ωB97M-V//ωB97X-D3(BJ) gives the exchange reaction Ti(CH₃)Cl₃(g) + AlCl₃(g) → TiCl₄(g) + Al(CH₃)Cl₂(g) (remark: not checked against measurements) a ΔH‡(298 K) relative to separated reactants on the singlet surface of 0.5 kJ/mol.

HSE06 on r2SCAN geometries predicts that an O atom (bonded to 4 Zn; 3.41 Å from the defect) at an O vacancy (charge 0; the missing O was bonded to 1 Ga and 3 Zn; nearest metals Zn at 1.4 Å, Ga at 1.7 Å, Zn at 1.9 Å, Zn at 2.4 Å and Zn at 3.4 Å) in amorphous gallium-zinc oxide (1:2 Ga:Zn) (remark: such values missed their lab check; a learned potential made the glass) has an oxygen-17 quadrupolar coupling C_Q of 3.96 MHz.

detailed balance with unit sticking on RPBE//rev-vdW-DF2 gives CH$_3$NH$_2$ adsorbed on Ti$_5$Si$_3$(0001) exposing both Si and Ti atoms (remark: the same calculation in rev-vdW-DF2 missed its lab check on binding energies; the program warned about an electronic state) a log10 of the desorption rate constant in s⁻¹ at 200 °C of 8.4, a log10 of the desorption rate constant in s⁻¹ at 300 °C of 9.7 and a log10 of the desorption rate constant in s⁻¹ at 400 °C of 10.7.

r2SCAN with half a core hole predicts that an O atom (neighbours In at 2.10 Å (which has 5 O), In at 2.14 Å (5 O), In at 2.20 Å (5 O), In at 2.55 Å (7 O)) in amorphous In-Zn oxide (In:Zn = 5:1) (defect-free, quenched sample 3, 1 eV broadening, energy scale calibrated to ZnO's measured peak) (remark: not checked against measurements; a learned potential made the glass) has an O K-edge XAS peak cross-section (1st of 2 peaks) of 1.20 Mb and a cross section at the 2nd of 2 maxima in the O K-edge NEXAFS of 1.09 Mb.

r2SCAN with semicore states predicts that an O atom (bonded to 1 In, 1 Ga and 1 Zn at 1.78 to 2.09 Å) in amorphous In-Ga-Zn oxide (In:Ga:Zn = 2:3:1) (defect-free, quenched sample 8) (remark: such values missed their lab check; a learned potential made the glass) has an oxygen-17 quadrupolar coupling C_Q of 4.19 MHz.

RPBE//r2SCAN+rVV10 gives the reaction 1/2 F2(g) → F(surface) on initially bare Ir(100), after adsorbing 20.4 F per nm² (1.18 nm² cell) (remark: r2SCAN+rVV10 missed its lab check; a rebuilt layer, which a real surface needn't reach) a mean energy change of the reaction on going from zero to this coverage of -1.93 eV and a mean ΔE$_{rxn}$ from 13.6 nm⁻² up to this coverage of -1.43 eV.

RPBE//rev-vdW-DF2 gives the reaction Rh(cod)(Cp)* + O* → Rh(cod)* + cyclo[CH(O)CHCHCHCH]* on Rh(211) (cod: 1,5-cyclooctadiene) (remark: an adsorbate's ring lies on the surface, and has nearly left its metal; only an estimate, as no saddle converged) an E$_a$ relative to separately adsorbed reactants of 1.24 eV.

r2SCAN ΔSCF on r2SCAN+rVV10 geometries predicts that a C atom (in a molecule with no bond to the surface; bonded to H, 2 C and Hf; one of 5 alike) of intact adsorbed HfCp(NMe2)3 on clean MgO(100) surface (adsorbed at a surface density of 0.71 × 10¹⁴ per cm²) (remark: its lab check passed, but had no case like this) has a C 1s core-level binding energy (CLBE, from the surface's pre-adsorption vacuum level, aligned to one measured peak) of 289.96 eV.

rev-vdW-DF2//r2SCAN+rVV10 predicts that the reaction Pd(NMe2)* + Cl* + HNMe2(g) → Pd(NMe2)2* + HCl(g) at a top Pd atom (originally bonded to 4 Cl) on α-PdCl2(110) (1.55 nm² cell) (remark: not checked against measurements) has a ΔE of ligand uptake of 0.14 eV.

HSE06 (partly with r2SCAN force constants) + T-matrix and Boltzmann transport gives a Ce-for-Zn substitution in wurtzite ZnO (charge state +2, free-carrier scattering neglected, defect concentration 1 × 10²⁰ cm⁻³) (remark: the same calculation in r2SCAN missed its lab check on dopants that give free carriers; the defect's scattering is probably a little low) an in-plane (⊥ c) lattice thermal conductivity at 300 K of 24.7 W/(m K) and a phonon thermal conductivity parallel to the c-axis at T = 300 K of 23.9 W/(m K).

r2SCAN+rVV10 gives a single Ta atom on unsupported pristine trigonal-prismatic (1H) monolayer WSe$_2$ at 4% equibiaxial tensile strain (at the saddle point for penetration through the sheet) (remark: the spin state depends on the k-mesh) a Hirshfeld moment on Ta of 3.33 Bohr magnetons and a total magnetisation of 5 Bohr magnetons.

r2SCAN+rVV10 predicts that the removal of one surface atom as HfF4(g) on initially bare HfN(100), after adsorbing 9.8 F per nm² (0.81 nm² cell) (remark: not checked against measurements; a rebuilt layer, which a real surface needn't reach; an upper bound; r2SCAN+rVV10's magnetism here may be an artefact) has a ΔE$_{removal}$ at the most favorable site found, with any ligands drawn from the surface of 4.46 eV.

r2SCAN+rVV10 predicts that the band of the rock of CH3 bonded to N (the higher in wavenumber of 2 such; one mode per cell) at the reacting site after the step O-HfCl3* + Me2NNH2 → O-HfCl2(NHNMe2)* + HCl (earlier: HfCl4 binds at O-H and loses Cl as HCl) on α-cristobalite SiO$_2$(101) with a single-silanol density of 4.9 nm⁻² (lateral cell size 1.6 nm²) (remark: the product may have lower forms) has an assigned motion's contribution to the vibrational band of 65 %.

r²SCAN predicts that an In atom (bonded to 5 O and 2 H; to 6 O without the defect; 1.94 Å from the defect) at an O vacancy holding two H (charge 0; as two H on metals; the missing O was bonded to 3 In and 1 Zn; nearest metals In at 2.1 Å, In at 2.1 Å, Zn at 2.3 Å, In at 2.5 Å and Zn at 2.9 Å) in amorphous In-Ga-Zn-O (In:Ga:Zn = 3:1:1) (remark: such values missed their lab check, which had only other elements; a learned potential made the glass) has a QCC C_Q for In-115 of -106 MHz and a η (EFG) of 0.62.

r²SCAN predicts that a Ga atom (with a share of the trapped electrons; neighbours O at 1.82, 1.96 and 2.01 Å; nearest metal In at 2.64 Å; 1.63 Å from the defect) at an O vacancy (charge 0; the missing O was bonded to 2 In and 1 Ga; nearest metals Ga at 1.6 Å, In at 1.7 Å, In at 2.7 Å, In at 2.9 Å and Ga at 3.4 Å) in amorphous indium-gallium oxide (1:2 In:Ga) (remark: a learned potential made the glass) has a Δn$_s$ in the atomic sphere relative to the same atom without the defect of 0.12.

DD-r2SCAN gives a N-for-C substitution next to an interstitial N atom in 4H-SiC (lowest-energy configuration for each charge state) (remark: not checked against measurements) a V$_{rel}$ (q = 0) of 9.0 Å3, a rate of change of formation energy with (001) in-plane biaxial tensile strain at charge 0 of -281 meV/%, a dE_f/dε for uniaxial stress ∥ [100] (ε > 0 in tension, q = 0, min. over orientations) of -181 meV/% and a strain sensitivity of the defect formation energy under [100] uniaxial tensile stress, signed maximum over orientations (q = 0) of 26 meV/%.

r2SCAN ΔSCF on r2SCAN+rVV10 geometries predicts that a C atom (bonded to H, 2 C and Zr; one of 5 alike) of intact adsorbed ZrCp(NMe2)3 on clean Cu(111) surface (adsorbed at a surface density of 0.67 × 10¹⁴ per cm²) (remark: not checked against measurements) has an initial-state part of the C 1s shift (relative to C bonded to H, 2 C and Zr in gaseous ZrCp(NMe2)3, after adding the adsorbate-free surface's work function) of 1.80 eV.

r2SCAN + Kubo-Greenwood on PBEsol geometries gives antisite disorder in PtAl2 [Fm-3m] (long-range order parameter 0.00, where 1 is ordered and 0 random, atoms at rest, averaged over directions) (remark: not checked against measurements; the lattice partly rebuilt itself on relaxing; a cell changed shape, which a film might not allow) a ρ$_0$ of 155 micro-ohm cm.

LDA predicts that a 5-layer stack of H-MoTe2 in AbA CaC BcB CaC AbA stacking (site order: bottom to top, uppercase = anion) (remark: not checked against measurements; the LDA lacks long-range dispersion) has an E$_b$ per interface of 13.63 meV/Å².

RPBE//rev-vdW-DF2 gives AlH(acac) adsorbed on Al/Cu-terminated θ-CuAl2(101) (acac: acetylacetonate) (remark: the same calculation in rev-vdW-DF2 missed its lab check) a formation energy (reference phases: Al(s), CH$_4$(g), H$_2$O(g), H$_2$(g)) of 5.08 eV.

rev-vdW-DF2//r2SCAN+rVV10 gives CO2 adsorbed on GaN(0001), with NH2 on three in four of the top Ga atoms and NH3 on the rest (coverage 0.95 per nm², intact) (remark: not checked against measurements; the slab has an unscreened polarization field; at best metastable, as a reacted form is lower in r2SCAN+rVV10) a binding energy to the surface (negative if bound) of -0.18 eV.

B3LYP-D4/C-PCM gives the cleavage of the Si–O bond by aqueous HF$_2$⁻ in the Si(OH)$_2$F-OSiH$_3$ cluster model of SiO$_2$ (no added explicit water, 1 mol L⁻¹ etchant, associative reaction path) (remark: this method missed its lab check; with so few waters the barrier may be far off) a free energy rise between the two structures that determine the ωB97M-V barrier (25 °C) of 52.9 kJ/mol.

DD-PBE0 on HSE06 geometries predicts that a B-for-Al substitution next to a Hf-for-Al substitution in wurtzite AlN (charge 0, spin 1/2, about C1 symmetry, nucleus: Al with 4 N at 1.85 to 1.90 Å, 3.26 Å from the atom with the most spin) has a ²⁷Al quadrupolar coupling constant of 2.48 MHz and a N↑ − N↓ in the atom's Voronoi cell of 0.013 electrons.

HSE06 gives W on Hf's site next to a vacancy of Hf in monoclinic HfO2 [P21/c] (charge -3, spin 1/2, about C1 symmetry, nucleus: Hf with 7 O at 2.04 to 2.23 Å, 3.44 Å from the atom with the most spin) a N↑ − N↓ in the atom's Voronoi cell of 0.005 electrons and a d-projected spin magnetization within the atom's PAW sphere of 0.005 electrons.

HSE06 on r2SCAN geometries predicts that a Zn atom (with a share of the trapped electrons; neighbours O at 1.95, 2.08 and 2.39 Å; nearest metal Ga at 2.36 Å; 2.25 Å from the defect) at interstitial H (charge -1; as a hydroxyl; nearest metals Zn at 2.2 Å, Ga at 2.6 Å, Ga at 2.7 Å, Ga at 2.8 Å and Ga at 2.9 Å) in amorphous Ga-Zn oxide (Ga:Zn = 5:1) (remark: such values missed their lab check; a learned potential made the glass; metals trap two of the electrons; includes a lasting rearrangement of the glass; the sign means little, as η is near 1) has a zinc-67 quadrupolar coupling C_Q of 34.6 MHz and a η (EFG) of 1.

transition-state theory on r2SCAN+rVV10 gives the etch step (*Ge)GeI3 → *GeI + GeI2(g) (GeI2 leaving; once the site has reacted with 2 HI) on (111) surface of germanium with one H atop every top-layer Ge atom (lateral cell area of 1.25 nm²) (remark: this method missed its lab check on barriers; the products lie above the transition state; the saddle may be that of another motion) a log10(k [s⁻¹]) of the activated step at 25 °C of 2.1, a log10(k [s⁻¹]) of the activated step at 250 °C of 6.7 and a log10(k [s⁻¹]) of the activated step at 600 °C of 9.2.

RPBE predicts that C diffusion along the coincidence interface of Mo(110) with Ti-terminated TiN(111) (matched at 14:13 surface cells, rotated by 0.8°, TiN strained by 0.2% and -2.7%) (remark: the same calculation in r2SCAN missed its lab check; an idealized interface) has a Q along [$\bar{1}$11] (formation + migration) of 2.25 eV, a Q along [1$\bar{1}$2] (formation + migration) of 2.25 eV, an activation energy difference relative to bulk diffusion, along the easiest direction of 1.00 eV and a Q$_{gb}$,min − Q$_{bulk}$ + E$_{seg}$ of -1.06 eV.

harmonic transition-state theory on optB88-vdW//rev-vdW-DF2 predicts that the reaction TiCpCl3* → TiCl3* + (Cp)* on Si-terminated C54-TiSi2(111) precovered with 17.6 Ti per nm² (simulation cell of 1.36 nm² in the surface plane) (remark: the same calculation in rev-vdW-DF2 missed its lab check on clean surfaces' barriers; the program warned about an electronic state; an adsorbed state may be short-lived; it may split as it lands; DFT didn't follow the whole path; may be too fast, as any rise to the separated fragments isn't counted) has a log10(k$_f$/s⁻¹) at 200 °C of 6.4, a log10(k$_f$/s⁻¹) at 300 °C of 7.6 and a log10(k$_f$/s⁻¹) at 400 °C of 8.4.

DD-RSH-CAM gives vanadium (V, which isn't a vacancy) on Al's site in MgAl2O4 spinel [Fd-3m] (remark: less sure for a partly filled d or f shell; the host's gap may be too wide; this method missed its lab check) a transition level ε(2+/+) measured from the VBM of 1.44 eV, a transition level ε(2+/+) measured down from the CBM of 7.79 eV, a transition level ε(+/0) measured from the VBM of 3.45 eV, a transition level ε(+/0) measured down from the CBM of 5.78 eV, a transition level ε(0/−) measured from the VBM of 6.39 eV and a transition level ε(0/−) measured down from the CBM of 2.85 eV.

r2SCAN-D4//ωB97X-D3(BJ) predicts that the gas-phase protolysis MoCp2Cl2 + HCOOH → Mo(HCOO)CpCl2 + CpH (remark: the same calculation in ωB97M-V missed its lab check on transition metals' reaction enthalpies) has an enthalpy change of the reaction at 298 K of 19.2 kJ/mol.

LDA gives SnSSe on ZrSe$_2$ with the S plane at the interface (S-Sn-Se upward), sliding from AbC AbC to AbC BcA stacking (site letters run upward, cations lowercase and anions uppercase, layers constrained to equal in-plane lattice constants) (remark: not checked against measurements) an a of 3.702 angstrom.

collision-limit rate theory on ωB97M-V//ωB97X-D3(BJ) gives the gas-phase formation of Co(C$_2$H$_5$)Cl and Zn(C$_2$H$_5$)Cl from CoCl$_2$ and Zn(C$_2$H$_5$)$_2$ via ligand exchange (remark: not checked against measurements; no saddle was found, and the real rate may be far lower; the pair may be trapped as a complex) a log10 P$_{rxn}$ per collision (upper limit, 100 °C, high-P limit) of -0.3, a log10 P$_{rxn}$ per collision (upper limit, 200 °C, high-P limit) of -0.2, a log10 P$_{rxn}$ per collision (upper limit, 300 °C, high-P limit) of -0.1 and a log10 P$_{rxn}$ per collision (upper limit, 400 °C, high-P limit) of -0.1.